With MVS, we obtain for a sheet of CdClI (space group P21/m) (2 ML) a computed electronic band gap of 3.9 eV.
Calculations on the (0001) surface of Pu2TaRh9 (space group P-3m1) (film thickness 6.8 Å) with DFT-PBEsol yield a computed electronic band gap of 0.0 eV.
Calculations on wolframite-type MgWO4 (space group P2/c) with DFT (LDA) yield a computed electronic band gap of 3.3 eV. Experiment gives it a band gap of 4.06 eV (wolframite, direct, optical absorption).
With mBJ, we obtain for CuNbO3 (space group P21/c) a computed electronic band gap of 0.5 eV. In the lab, CuNbO3 (monoclinic, C2/m) shows a band gap of 2.0 eV.
Calculations on the (100) surface of Zr3SnN (space group Cmcm) (3.4 Å film) with DFT-PBEsol yield a computed electronic band gap of 0.0 eV.
Calculations on RhPd5 (space group Cmmm) with hybrid DFT (HSE06) yield a computed electronic band gap of 0.0 eV.
With HSE12s, we obtain for the (100) surface of Ru2NiCuAl4 (space group I4mm) (8.0 Å film) a computed electronic band gap of 0.0 eV.
Calculations on a (0001) film of Cu2Sn3 (≈8 Å thick, Cu → Au substitution at the outermost Cu sites) with hybrid DFT (HSE06) yield a computed electronic band gap of 0.0 eV.
Calculations on Ti3SnO8 (space group P2) with GW (G₀W₀@r²SCAN) yield a computed electronic band gap of 4.0 eV.
With HISS, we obtain for K2TeBr4I2 (space group C2/m) a computed electronic band gap of 2.8 eV.
Calculations on the (11-20) surface of CaYPd4Al2 (space group P-6m2) (film thickness 8.6 Å) with hybrid DFT (HSE06) yield a computed electronic band gap of 0.0 eV.
Calculations on SrCaAg3 (space group Cmcm) with DFT-PBEsol yield a computed electronic band gap of 0.0 eV.